Relaxed structures from a DFT study of interstitial B in a stack of amorphous Al2O3 between TiN(001) electrodes with 5.2 more O per nm²

They can include metastable forms and reference structures, such as a clean host or a free molecule. Learned potentials proposed many of the starting structures, and made any amorphous part.

A periodic cell (Al68BN65O114Ti65), relaxed in r2SCAN:
313
Lattice="10.79 0 0 0 10.79 0 0.1492 -0.0123 27.499" pbc="T T T"
Ti 8.838 4.165 0.017
N 0.982 0.544 0.148
N 9.325 2.181 0.143
N 2.683 2.985 0.146
N 6.817 3.827 0.142
N 0.183 4.614 0.109
Ti 2.327 5.031 0.073
N 4.34 5.469 0.094
N 8.498 6.354 0.119
Ti 10.634 6.848 0.094
Ti 8.079 8.487 0.073
N 5.164 1.325 0.152
N 1.85 7.162 0.244
N 5.96 7.962 0.199
N 10.133 8.85 0.207
N 3.509 9.621 0.209
N 7.644 10.469 0.153
N 8.893 4.241 2.142
N 9.724 0.11 2.237
Ti 0.994 0.541 2.231
N 3.089 0.922 2.21
Ti 5.17 1.353 2.209
N 7.235 1.754 2.206
Ti 9.312 2.137 2.22
N 0.601 2.581 2.193
Ti 2.71 2.975 2.223
N 4.749 3.408 2.227
Ti 6.784 3.807 2.216
Ti 0.195 4.622 2.201
N 2.265 5.064 2.186
Ti 4.346 5.465 2.234
N 6.406 5.902 2.167
Ti 8.472 6.335 2.2
N 10.562 6.741 2.196
N 3.921 7.558 2.231
Ti 5.954 7.983 2.227
N 8.062 8.408 2.191
N 1.434 9.243 2.238
Ti 3.504 9.653 2.236
N 5.579 10.058 2.216
Ti 7.653 10.488 2.24
Ti 1.879 7.17 2.257
Ti 10.147 8.858 2.282
N 1.018 0.521 4.322
Ti 3.095 0.929 4.348
N 5.167 1.34 4.325
Ti 7.239 1.759 4.347
N 9.313 2.179 4.318
N 2.676 3.002 4.326
N 6.822 3.829 4.329
Ti 8.895 4.245 4.334
N 0.184 4.661 4.321
Ti 2.26 5.074 4.315
N 4.34 5.485 4.343
Ti 6.416 5.897 4.321
N 8.485 6.321 4.328
Ti 10.55 6.716 4.305
N 1.848 7.144 4.338
N 5.997 7.979 4.335
Ti 8.057 8.396 4.325
N 3.517 9.64 4.32
N 7.654 10.475 4.343
Ti 9.732 0.121 4.392
Ti 0.598 2.602 4.355
Ti 4.757 3.415 4.364
Ti 3.937 7.56 4.37
N 10.146 8.819 4.375
Ti 1.449 9.229 4.379
Ti 5.574 10.055 4.362
Ti 1.039 0.54 6.432
Ti 5.167 1.351 6.424
Ti 9.311 2.175 6.416
Ti 2.677 3.012 6.422
Ti 6.815 3.843 6.45
Ti 0.178 4.697 6.423
Ti 8.519 6.356 6.445
Ti 1.817 7.112 6.43
Ti 6.051 7.971 6.419
Ti 10.127 8.78 6.416
Ti 3.551 9.64 6.394
Ti 7.654 10.455 6.444
N 9.741 0.097 6.522
N 3.1 0.928 6.477
N 7.243 1.756 6.483
N 0.598 2.607 6.489
N 4.746 3.417 6.499
N 8.899 4.258 6.487
N 2.256 5.071 6.483
Ti 4.332 5.486 6.457
N 6.423 5.909 6.486
N 10.555 6.746 6.471
N 3.944 7.56 6.486
N 8.092 8.406 6.526
N 1.447 9.218 6.455
N 5.598 10.052 6.485
Ti 1.617 9.158 8.426
N 1.062 0.533 8.46
N 5.147 1.344 8.494
N 9.319 2.168 8.522
N 2.669 2.99 8.518
N 6.814 3.824 8.511
N 4.339 5.498 8.534
N 8.476 6.362 8.533
N 1.835 7.137 8.471
N 6.027 7.977 8.544
N 3.528 9.628 8.518
Ti 9.732 0.23 8.568
Ti 8.917 4.211 8.642
N 0.161 4.698 8.594
Ti 3.989 7.574 8.644
N 7.676 10.475 8.554
Ti 3.071 0.923 8.685
Ti 7.217 1.716 8.685
Ti 0.632 2.594 8.691
Ti 4.688 3.36 8.663
Ti 2.184 5.118 8.736
Ti 6.481 5.935 8.707
Ti 5.552 10.058 8.721
N 10.24 8.848 8.823
Ti 7.949 8.438 8.904
Ti 10.438 6.703 9.045
B 10.808 9.424 10.116
O 7.149 1.949 10.479
O 4.839 3.619 10.53
O 2.493 5.189 10.518
O 6.275 5.614 10.523
O 3.851 7.353 10.526
O 1.292 9.007 10.474
O 5.512 9.984 10.547
O 10.205 10.572 10.533
O 3.09 0.911 10.595
O 0.545 2.576 10.607
O 8.632 4.135 10.559
Al 6.761 3.798 10.849
Al 4.386 5.56 10.778
O 10.085 6.843 10.767
O 7.84 8.469 10.832
Al 9.987 3.447 11.49
Al 2.513 8.127 11.502
Al 4.361 0.153 11.722
Al 1.966 1.886 11.652
Al 9.125 7.834 11.916
Al 6.795 9.637 11.924
Al 7.29 1.48 12.235
O 2.636 3.384 12.248
Al 1.884 5.008 12.274
O 3.497 9.394 12.285
O 8.243 10.683 12.258
Al 10.055 0.041 12.412
O 9.087 2.222 12.426
O 6.372 3.113 12.521
O 0.134 4.553 12.46
O 4.426 5.262 12.523
O 1.906 6.822 12.513
O 10.327 9.018 12.55
O 5.954 0.318 12.58
O 0.995 0.841 12.683
Al 4.468 3.342 12.667
O 3.974 1.497 12.897
O 5.986 8.563 13.206
O 8.532 7.715 13.582
Al 4.313 8.754 13.733
O 9.992 0.504 14.239
Al 9.262 2.456 14.184
Al 10.364 8.318 14.198
O 8.918 4.242 14.299
Al 10.749 4.635 14.34
O 1.889 4.957 14.282
Al 4.765 5.634 14.314
O 10.668 6.535 14.442
Al 1.907 6.862 14.418
O 3.773 7.187 14.368
O 1.413 8.632 14.405
Al 0.938 1.23 14.482
O 4.376 3.851 14.485
O 6.493 6.11 14.521
Al 7.025 7.956 14.537
Al 4.021 1.048 14.63
O 0.145 2.815 14.587
O 2.546 1.973 14.872
O 3.795 10.061 14.86
O 7.979 1.592 15.023
Al 2.756 3.667 15.202
Al 7.783 5.144 15.262
O 7.369 9.706 15.31
Al 8.822 10.687 15.428
Al 2.245 9.531 15.636
O 9.832 9.069 15.711
O 1.301 0.17 15.898
O 5.174 1.474 15.904
Al 6.719 2.269 15.97
O 1.494 6.834 16.199
O 6.051 7.963 16.2
O 6.934 3.969 16.257
O 10.684 4.695 16.34
O 8.66 6.313 16.318
Al 10.512 6.433 16.282
O 4.345 5.55 16.468
O 2.326 3.691 16.962
Al 6.878 9.353 16.979
Al 5.434 6.669 17.172
O 2.782 8.809 17.184
O 8.867 0.097 17.267
Al 0.595 3.621 17.495
Al 9.777 9.23 17.5
Al 1.303 0.683 17.644
O 10.788 1.952 17.556
O 6.922 1.898 17.726
O 3.251 0.876 17.808
Al 5.058 1.426 17.81
Al 3.579 4.676 17.829
Al 1.703 7.425 17.809
O 10.5 7.452 17.852
Al 8.253 6.722 18
O 8.117 8.497 17.954
O 0.546 9.873 18.03
O 5.636 10.19 17.99
Al 6.837 3.834 18.135
O 6.712 5.846 18.127
O 4.832 3.344 18.157
Al 4.117 9.227 18.212
Al 8.991 1.669 18.271
O 8.699 3.52 18.356
O 2.354 5.882 18.474
O 4.698 7.573 18.508
O 0.362 3.959 19.304
O 9.164 6.145 19.467
O 1.449 0.713 19.551
Al 3.181 1.02 19.61
O 1.426 7.843 19.622
O 5.005 1.261 19.731
Al 9.433 4.389 19.681
O 4.309 5.272 19.808
Al 0.928 9.782 19.785
O 3.704 9.895 19.808
O 6.598 3.787 19.893
Al 10.43 7.41 19.889
O 9.189 1.227 20.033
Al 4.825 3.387 20.136
Al 5.258 6.883 20.115
O 9.974 9.197 20.064
O 3.044 2.772 20.174
Al 2.747 6.279 20.163
Al 5.626 10.309 20.238
O 6.187 8.518 20.38
Al 1.509 3.48 20.616
Al 8.818 10.334 21.002
O 3.732 7.464 21.093
O 7.086 0.154 21.176
O 1.84 5.145 21.194
O 8.892 3.877 21.302
O 6.54 6.198 21.272
O 1.645 9.77 21.424
Al 6.9 4.379 21.527
Al 9.628 2.118 21.644
O 10.632 6.857 21.637
Al 3.371 9.169 21.614
O 0.547 2.674 21.848
Al 6.962 7.852 21.811
O 5.332 3.463 21.923
O 4.874 10.106 21.926
O 8.481 8.697 22.03
O 9.884 0.324 22.242
Al 0.932 5.768 22.535
Al 6.023 0.4 22.682
Al 0.653 10.45 22.736
Al 9.74 7.796 22.867
O 7.289 4.631 23.277
O 4.716 1.375 23.44
O 9.035 2.45 23.399
O 1.622 0.923 23.521
Al 4.497 3.326 23.537
O 2.755 3.516 23.45
O 6.418 7.742 23.514
O 0.217 8.874 23.498
O 3.024 9.437 23.475
Al 1.237 2.716 23.614
O 0.139 4.572 23.61
O 2.003 6.725 23.571
Al 9.011 4.32 23.653
O 9.015 6.45 23.729
O 4.688 5.292 23.801
O 7.332 10.636 23.798
Al 3.294 0.381 23.986
Al 6.29 5.952 23.973
Al 1.815 8.374 24.22
Al 8.529 1.078 24.439
Al 3.249 5.875 24.564
Al 6.963 9.052 24.636
O 0.697 2.878 25.44
O 4.882 3.315 25.401
O 9.724 0.256 25.456
O 9.208 4.526 25.527
Al 0.347 4.764 25.503
Al 8.761 6.483 25.519
O 3.789 7.302 25.517
O 7.463 1.82 25.619
O 6.919 6.022 25.62
O 8.244 8.301 25.621
O 5.687 9.719 25.62
O 3.252 0.758 25.672
O 2.15 5.094 25.695
O 10.64 6.56 25.755
O 1.577 9.094 25.754
Ti 4.907 3.366 27.108
Ti 9.872 0.106 27.21
Ti 7.352 1.723 27.345
Ti 0.762 2.52 27.273
Ti 4.009 7.545 27.262
Ti 3.254 0.911 27.382
Ti 5.672 10.001 27.354
Ti 6.497 5.908 27.475
Ti 1.575 9.26 27.465

A periodic cell (Al68BN65O114Ti65), relaxed in r2SCAN:
313
Lattice="10.79 0 0 0 10.79 0 0.1492 -0.0123 27.499" pbc="T T T"
Ti 8.837 4.139 0.005
N 0.976 0.525 0.128
N 5.155 1.301 0.143
N 9.315 2.16 0.125
N 2.673 2.963 0.136
N 6.804 3.806 0.136
N 0.169 4.594 0.098
Ti 2.312 5.014 0.074
N 4.332 5.447 0.084
N 8.492 6.338 0.123
Ti 10.624 6.841 0.072
Ti 8.069 8.466 0.068
N 7.631 10.445 0.139
N 1.836 7.141 0.235
N 5.946 7.938 0.191
N 10.125 8.821 0.183
N 3.5 9.599 0.197
N 8.88 4.215 2.135
N 9.713 0.081 2.195
Ti 0.991 0.512 2.217
N 3.08 0.897 2.197
Ti 5.15 1.331 2.198
N 7.222 1.728 2.197
Ti 9.311 2.117 2.208
N 0.592 2.559 2.174
Ti 2.688 2.946 2.21
N 4.739 3.38 2.221
Ti 6.783 3.784 2.2
Ti 0.179 4.593 2.179
N 2.255 5.04 2.178
Ti 4.338 5.441 2.228
N 6.395 5.877 2.166
Ti 8.458 6.305 2.194
N 10.55 6.714 2.204
Ti 1.871 7.148 2.249
N 3.909 7.534 2.22
Ti 5.943 7.952 2.215
N 8.048 8.382 2.183
N 1.421 9.22 2.216
Ti 3.5 9.627 2.228
N 5.564 10.033 2.205
Ti 7.631 10.463 2.227
Ti 10.13 8.843 2.261
Ti 9.712 0.08 4.328
N 1.001 0.486 4.316
Ti 3.09 0.89 4.338
N 5.154 1.305 4.315
Ti 7.22 1.716 4.338
N 9.302 2.133 4.298
Ti 0.594 2.563 4.342
N 2.668 2.969 4.31
N 6.807 3.797 4.313
Ti 8.885 4.21 4.33
N 0.177 4.627 4.294
Ti 2.253 5.047 4.292
N 4.324 5.457 4.33
Ti 6.395 5.871 4.331
N 8.471 6.294 4.328
N 1.84 7.125 4.326
N 5.981 7.951 4.333
Ti 8.054 8.376 4.311
N 10.132 8.792 4.345
Ti 1.414 9.201 4.321
N 3.491 9.611 4.327
Ti 5.568 10.026 4.34
N 7.642 10.444 4.33
Ti 4.744 3.377 4.36
Ti 10.553 6.699 4.368
Ti 3.903 7.541 4.364
Ti 1.014 0.464 6.425
Ti 5.149 1.281 6.415
Ti 9.325 2.08 6.381
Ti 2.663 2.955 6.405
Ti 6.791 3.791 6.432
N 8.892 4.202 6.433
Ti 0.207 4.617 6.405
Ti 4.322 5.464 6.431
Ti 8.451 6.327 6.402
Ti 1.834 7.141 6.409
Ti 5.997 7.958 6.436
Ti 10.121 8.831 6.443
Ti 3.481 9.618 6.417
Ti 7.649 10.406 6.419
N 9.72 0.059 6.463
N 3.078 0.888 6.482
N 7.229 1.705 6.474
N 0.596 2.549 6.467
N 4.732 3.375 6.479
N 2.25 5.044 6.458
N 6.402 5.876 6.491
N 10.543 6.715 6.478
N 3.914 7.539 6.487
N 8.062 8.358 6.513
N 1.414 9.199 6.461
N 5.57 10.017 6.475
Ti 8.908 4.059 8.409
N 1.045 0.482 8.489
N 5.141 1.296 8.494
N 9.324 2.134 8.48
N 2.657 2.953 8.498
N 6.821 3.786 8.493
N 0.179 4.642 8.506
N 4.327 5.471 8.524
Ti 10.627 6.75 8.461
N 1.813 7.119 8.479
N 6.016 7.941 8.514
N 10.108 8.774 8.54
N 3.48 9.61 8.499
Ti 7.227 1.652 8.648
Ti 0.636 2.571 8.637
Ti 4.674 3.31 8.599
Ti 3.874 7.568 8.639
N 7.65 10.442 8.574
Ti 3.066 0.857 8.691
Ti 2.213 5.052 8.745
Ti 6.362 5.919 8.651
N 8.489 6.23 8.795
Ti 1.42 9.196 8.823
Ti 5.533 10.005 8.755
Ti 9.788 0.104 8.882
Ti 8.018 8.508 8.88
B 8.938 5.828 10.162
O 7.244 2.061 10.457
O 4.772 3.591 10.483
O 8.809 4.451 10.517
O 2.486 5.16 10.525
O 6.268 5.555 10.514
O 3.916 7.3 10.534
O 1.55 8.954 10.527
O 5.456 9.922 10.542
O 10.025 0.174 10.566
O 3.103 0.933 10.617
O 0.572 2.645 10.582
Al 6.579 3.746 10.808
Al 4.377 5.519 10.775
O 7.84 8.582 10.818
O 9.69 6.666 10.889
Al 10.068 3.502 11.501
Al 1.941 1.914 11.611
Al 2.651 8.093 11.572
Al 4.339 0.17 11.755
Al 9.123 8.001 11.917
Al 6.805 9.694 11.928
Al 7.345 1.534 12.204
O 2.658 3.356 12.284
Al 1.955 5.003 12.325
Al 10.104 0.055 12.39
O 5.983 0.409 12.417
O 9.056 2.37 12.408
O 3.566 9.402 12.366
O 8.264 10.715 12.369
O 6.334 3.132 12.503
O 0.196 4.583 12.49
O 4.405 5.237 12.528
O 10.4 9.059 12.521
O 1.97 6.806 12.556
O 1.018 0.89 12.69
Al 4.456 3.305 12.755
O 4.013 1.473 13.004
O 6.022 8.647 13.245
O 8.565 7.814 13.588
Al 4.361 8.792 13.82
O 10.008 0.572 14.226
Al 9.27 2.509 14.178
Al 10.397 8.353 14.183
O 8.939 4.298 14.317
O 1.927 4.975 14.333
Al 4.799 5.657 14.296
Al 10.777 4.672 14.367
Al 1.937 6.881 14.444
O 3.818 7.204 14.396
O 1.444 8.652 14.41
Al 0.952 1.288 14.49
O 4.412 3.881 14.533
O 6.519 6.152 14.517
O 10.688 6.568 14.455
O 0.149 2.861 14.594
Al 7.066 8.014 14.557
Al 3.997 1.068 14.726
O 2.55 2.036 14.942
O 3.812 10.08 14.947
O 7.983 1.644 15.013
Al 2.802 3.724 15.291
Al 7.799 5.185 15.278
O 7.38 9.757 15.333
Al 8.837 10.737 15.409
O 9.856 9.117 15.694
Al 2.232 9.554 15.663
O 1.305 0.206 15.901
O 5.197 1.502 15.944
Al 6.738 2.307 15.987
O 1.51 6.87 16.217
O 6.069 8.002 16.208
O 6.948 4.01 16.274
O 8.67 6.359 16.328
Al 10.526 6.473 16.292
O 10.704 4.735 16.365
O 4.345 5.566 16.517
O 2.346 3.723 17.039
Al 6.894 9.397 16.997
Al 5.435 6.707 17.175
O 2.768 8.844 17.212
O 8.881 0.139 17.256
Al 0.606 3.662 17.528
Al 9.785 9.272 17.481
O 10.796 1.993 17.57
Al 1.303 0.719 17.651
O 6.957 1.929 17.742
O 3.277 0.877 17.819
Al 5.086 1.451 17.834
Al 1.706 7.455 17.831
Al 3.603 4.716 17.907
O 10.507 7.493 17.857
Al 8.261 6.764 18.012
O 8.134 8.54 17.962
O 0.539 9.916 18.04
O 5.654 10.224 18.02
Al 6.853 3.87 18.149
O 6.715 5.893 18.147
O 4.859 3.354 18.175
Al 4.115 9.276 18.215
Al 8.993 1.704 18.276
O 8.712 3.563 18.375
O 2.338 5.918 18.501
O 4.696 7.616 18.504
O 0.366 3.989 19.333
O 9.17 6.182 19.477
O 1.459 0.742 19.555
Al 3.191 1.037 19.619
O 1.425 7.885 19.637
Al 9.44 4.427 19.705
O 5.018 1.289 19.755
O 4.308 5.286 19.779
Al 0.928 9.812 19.792
O 3.717 9.923 19.823
O 6.612 3.804 19.906
Al 10.435 7.444 19.897
O 9.192 1.254 20.04
Al 4.847 3.365 20.141
Al 5.268 6.903 20.095
O 9.982 9.225 20.088
O 3.053 2.789 20.179
Al 2.747 6.301 20.181
Al 5.639 10.318 20.242
O 6.202 8.529 20.374
Al 1.52 3.493 20.63
Al 8.82 10.349 21.011
O 3.745 7.479 21.092
O 7.092 0.17 21.18
O 1.858 5.156 21.212
O 8.906 3.915 21.331
O 6.529 6.209 21.27
O 1.655 9.798 21.428
Al 6.891 4.4 21.536
Al 9.631 2.131 21.646
O 10.637 6.865 21.638
Al 3.379 9.182 21.615
Al 6.958 7.86 21.814
O 0.552 2.676 21.852
O 5.331 3.472 21.924
O 4.893 10.098 21.934
O 8.477 8.703 22.037
O 9.881 0.336 22.253
Al 0.928 5.774 22.54
Al 6.03 0.403 22.687
Al 0.651 10.458 22.738
Al 9.739 7.801 22.866
O 7.279 4.64 23.282
O 4.717 1.378 23.431
O 9.027 2.454 23.394
O 2.754 3.511 23.448
O 1.625 0.922 23.525
Al 4.495 3.326 23.534
O 6.413 7.739 23.515
O 0.219 8.878 23.493
O 3.032 9.437 23.472
Al 1.238 2.713 23.613
Al 9.008 4.328 23.623
O 0.139 4.572 23.607
O 2 6.728 23.574
O 9.018 6.445 23.721
O 4.678 5.288 23.801
O 7.334 10.631 23.798
Al 3.297 0.38 23.978
Al 6.275 5.954 23.976
Al 1.818 8.379 24.212
Al 8.534 1.075 24.43
Al 3.238 5.866 24.564
Al 6.963 9.048 24.633
O 9.72 0.243 25.449
O 0.689 2.865 25.431
O 4.878 3.304 25.395
O 9.199 4.519 25.516
Al 0.339 4.746 25.496
Al 8.75 6.465 25.51
O 3.789 7.288 25.515
O 7.456 1.808 25.608
O 6.911 6.009 25.62
O 8.238 8.283 25.615
O 5.681 9.708 25.613
O 3.257 0.748 25.664
O 2.14 5.081 25.69
O 1.576 9.081 25.75
O 10.632 6.545 25.75
Ti 4.895 3.347 27.102
Ti 9.863 0.085 27.204
Ti 7.343 1.702 27.331
Ti 0.756 2.492 27.261
Ti 4 7.525 27.259
Ti 5.661 9.981 27.347
Ti 3.247 0.888 27.372
Ti 6.481 5.883 27.468
Ti 1.569 9.24 27.464

A periodic cell (Al68BN65O114Ti65), relaxed in r2SCAN:
313
Lattice="10.79 0 0 0 10.79 0 0.1492 -0.0123 27.499" pbc="T T T"
N 0.97 0.527 0.137
N 5.153 1.306 0.141
N 9.315 2.164 0.134
N 2.668 2.967 0.138
N 6.805 3.811 0.136
N 0.168 4.596 0.097
Ti 2.311 5.013 0.069
N 4.328 5.451 0.088
N 8.486 6.334 0.114
Ti 10.624 6.834 0.085
Ti 8.064 8.472 0.065
N 7.635 10.452 0.137
N 1.835 7.146 0.236
N 5.947 7.941 0.185
N 10.121 8.831 0.188
N 3.495 9.602 0.197
N 8.88 4.218 2.139
N 9.712 0.088 2.222
Ti 0.984 0.52 2.221
N 3.074 0.902 2.195
Ti 5.151 1.332 2.198
N 7.225 1.735 2.196
Ti 9.305 2.121 2.203
N 0.589 2.561 2.185
Ti 2.689 2.954 2.214
N 4.737 3.386 2.22
Ti 6.781 3.783 2.199
Ti 0.178 4.599 2.185
N 2.251 5.044 2.178
Ti 4.335 5.445 2.225
N 6.391 5.88 2.162
Ti 8.456 6.307 2.187
N 10.547 6.72 2.188
N 3.905 7.538 2.218
Ti 5.934 7.961 2.21
N 8.047 8.386 2.176
N 1.416 9.223 2.23
Ti 3.491 9.631 2.227
N 5.563 10.037 2.192
Ti 7.636 10.47 2.229
Ti 1.864 7.149 2.252
Ti 10.134 8.84 2.257
N 1.003 0.493 4.313
Ti 3.086 0.902 4.327
N 5.155 1.313 4.311
Ti 7.227 1.728 4.339
N 9.305 2.145 4.309
N 2.664 2.975 4.318
N 6.81 3.802 4.309
Ti 8.888 4.22 4.346
N 0.173 4.635 4.307
Ti 2.246 5.046 4.304
N 4.319 5.46 4.326
Ti 6.399 5.874 4.337
N 8.472 6.297 4.315
Ti 10.538 6.702 4.298
N 1.827 7.121 4.333
N 5.979 7.959 4.31
Ti 8.051 8.374 4.298
N 10.125 8.79 4.341
N 3.492 9.616 4.316
Ti 5.562 10.034 4.325
N 7.641 10.449 4.326
Ti 9.717 0.085 4.368
Ti 0.591 2.567 4.351
Ti 4.742 3.387 4.354
Ti 3.904 7.539 4.354
Ti 1.41 9.203 4.361
Ti 1.03 0.491 6.417
Ti 5.143 1.3 6.41
Ti 9.327 2.12 6.423
Ti 2.67 2.965 6.42
Ti 6.808 3.778 6.428
Ti 0.19 4.656 6.422
Ti 4.295 5.463 6.422
Ti 8.494 6.338 6.427
Ti 1.796 7.105 6.419
Ti 6.002 7.974 6.399
Ti 10.095 8.769 6.449
Ti 3.498 9.619 6.395
N 5.569 10.029 6.44
Ti 7.65 10.43 6.406
N 9.73 0.062 6.521
N 3.082 0.896 6.473
N 7.243 1.715 6.473
N 0.596 2.566 6.479
N 4.739 3.386 6.484
N 8.893 4.22 6.463
N 2.248 5.046 6.477
N 6.397 5.877 6.453
N 10.535 6.708 6.464
N 3.902 7.536 6.475
N 8.051 8.376 6.482
N 1.409 9.191 6.476
N 1.059 0.49 8.472
N 5.141 1.333 8.461
N 9.34 2.129 8.532
N 2.68 2.952 8.517
N 6.838 3.788 8.498
Ti 8.916 4.151 8.484
N 0.177 4.646 8.526
N 4.357 5.481 8.54
Ti 6.378 5.91 8.482
N 1.801 7.117 8.495
N 5.983 7.957 8.464
N 10.108 8.778 8.506
Ti 1.444 9.165 8.522
N 3.438 9.593 8.463
Ti 7.269 1.666 8.637
Ti 0.622 2.561 8.634
Ti 4.716 3.31 8.617
N 8.421 6.31 8.576
Ti 3.912 7.576 8.613
N 7.669 10.437 8.574
Ti 9.813 0.069 8.681
Ti 3.06 0.869 8.745
Ti 2.212 5.067 8.747
Ti 5.529 10.027 8.694
Ti 7.983 8.486 8.847
Ti 10.533 6.729 8.868
O 5.215 10.074 10.358
O 7.241 1.946 10.457
O 4.934 3.672 10.501
O 2.543 5.149 10.531
O 6.516 5.65 10.546
O 3.932 7.307 10.514
O 0.575 2.64 10.584
Al 8.292 6.314 10.593
O 10.078 6.642 10.566
O 1.371 8.916 10.602
O 10.424 10.605 10.613
O 3.092 0.924 10.654
O 8.642 4.356 10.677
O 7.813 8.15 10.73
Al 6.783 3.726 10.828
Al 4.463 5.531 10.755
B 0.286 9.521 11.2
Al 10.046 3.516 11.478
Al 2.664 8.053 11.543
Al 1.969 1.97 11.598
Al 4.439 0.068 11.774
Al 7.259 1.32 12.15
O 2.758 3.366 12.284
Al 1.954 4.986 12.301
O 8.407 10.705 12.256
O 9.246 2.212 12.407
O 3.558 9.347 12.357
Al 7.356 9.256 12.374
O 6.115 10.771 12.442
Al 10.09 0.398 12.455
O 6.436 3.005 12.505
O 0.207 4.556 12.484
O 4.574 5.256 12.501
O 1.989 6.785 12.537
O 10.66 9.31 12.471
O 1.056 1.009 12.735
Al 4.569 3.307 12.732
O 4.247 1.446 12.982
O 6.012 8.442 13.371
O 8.479 8.253 13.564
Al 4.365 8.75 13.821
Al 10.29 8.381 14.027
Al 9.285 2.494 14.202
O 10.039 0.596 14.299
O 8.927 4.274 14.274
O 1.913 4.98 14.313
Al 4.854 5.681 14.262
Al 10.772 4.685 14.357
O 10.599 6.595 14.39
Al 1.926 6.893 14.42
O 3.802 7.171 14.41
O 1.418 8.646 14.388
Al 0.994 1.33 14.539
O 4.451 3.913 14.506
O 6.577 6.128 14.56
Al 4.052 1.044 14.7
O 0.158 2.884 14.664
Al 7.087 7.98 14.715
O 2.62 2.046 14.87
O 3.811 10.064 14.92
O 7.992 1.622 15.021
Al 2.837 3.739 15.252
Al 7.822 5.136 15.31
O 7.337 9.8 15.435
Al 8.846 10.717 15.453
Al 2.22 9.541 15.639
O 9.865 9.101 15.678
O 1.354 0.23 15.914
O 5.196 1.487 15.967
Al 6.751 2.263 16.013
Al 10.491 6.539 16.234
O 1.479 6.868 16.18
O 6.974 3.966 16.296
O 8.636 6.406 16.299
O 6.09 7.977 16.306
O 10.656 4.787 16.355
O 4.352 5.545 16.542
O 2.332 3.723 16.991
Al 6.886 9.397 17.082
Al 5.432 6.669 17.231
O 2.777 8.816 17.189
O 8.926 0.14 17.286
Al 0.591 3.688 17.491
Al 9.813 9.267 17.478
O 10.811 2.006 17.572
Al 1.321 0.728 17.667
O 3.266 0.892 17.842
O 6.948 1.901 17.768
Al 1.694 7.431 17.803
O 10.505 7.496 17.841
Al 5.067 1.459 17.858
Al 3.585 4.692 17.9
Al 8.265 6.766 18.016
O 8.157 8.545 18
O 0.571 9.91 18.037
O 5.637 10.2 18.094
O 4.846 3.344 18.187
Al 6.857 3.847 18.168
O 6.739 5.862 18.158
Al 4.092 9.241 18.238
Al 9.027 1.7 18.296
O 8.713 3.549 18.386
O 2.326 5.896 18.484
O 4.673 7.586 18.543
O 0.365 3.994 19.315
O 9.18 6.181 19.473
O 1.445 0.746 19.575
Al 3.179 1.034 19.643
O 1.428 7.86 19.626
Al 9.446 4.427 19.706
O 5 1.284 19.777
O 4.293 5.279 19.797
Al 0.939 9.809 19.795
O 3.678 9.91 19.83
O 6.602 3.79 19.919
Al 10.437 7.444 19.903
O 9.203 1.251 20.055
Al 5.241 6.892 20.143
O 9.995 9.226 20.089
O 3.042 2.791 20.186
Al 4.832 3.371 20.157
Al 2.724 6.307 20.167
Al 5.632 10.309 20.232
O 6.185 8.514 20.39
Al 1.507 3.495 20.62
Al 8.824 10.345 21.014
O 3.721 7.469 21.113
O 7.091 0.156 21.172
O 1.843 5.157 21.203
O 8.905 3.915 21.33
O 6.523 6.199 21.292
O 1.644 9.782 21.438
Al 6.891 4.388 21.545
O 10.636 6.867 21.643
Al 3.369 9.178 21.625
Al 9.633 2.13 21.654
Al 6.963 7.855 21.819
O 0.55 2.681 21.852
O 5.326 3.468 21.935
O 4.881 10.102 21.927
O 8.482 8.698 22.033
O 9.876 0.333 22.266
Al 0.928 5.772 22.539
Al 6.024 0.401 22.678
Al 0.647 10.453 22.747
Al 9.739 7.799 22.873
O 7.278 4.629 23.289
O 4.714 1.374 23.436
O 9.027 2.456 23.395
O 1.624 0.924 23.522
Al 4.493 3.325 23.544
O 2.753 3.519 23.456
O 6.411 7.743 23.517
O 0.216 8.874 23.504
O 3.03 9.436 23.48
Al 1.238 2.715 23.612
Al 9.008 4.329 23.627
O 0.137 4.574 23.608
O 1.999 6.725 23.574
O 9.009 6.443 23.719
O 4.68 5.289 23.805
O 7.329 10.633 23.793
Al 3.295 0.379 23.985
Al 6.278 5.954 23.969
Al 1.818 8.372 24.218
Al 8.532 1.074 24.425
Al 3.238 5.865 24.563
Al 6.957 9.053 24.634
O 9.722 0.247 25.445
O 0.687 2.867 25.431
O 4.876 3.304 25.401
O 9.198 4.518 25.517
Al 0.337 4.754 25.497
Al 8.753 6.471 25.511
O 3.778 7.293 25.515
O 7.459 1.809 25.609
O 6.91 6.013 25.615
O 8.237 8.288 25.612
O 5.677 9.714 25.613
O 3.247 0.754 25.669
O 2.139 5.083 25.691
O 10.63 6.549 25.748
O 1.571 9.09 25.75
Ti 4.893 3.349 27.108
Ti 9.861 0.087 27.198
Ti 7.341 1.703 27.332
Ti 0.755 2.5 27.259
Ti 3.994 7.53 27.26
Ti 5.659 9.987 27.35
Ti 3.243 0.892 27.378
Ti 8.979 4.137 27.496
Ti 6.481 5.889 27.457
Ti 1.564 9.244 27.46
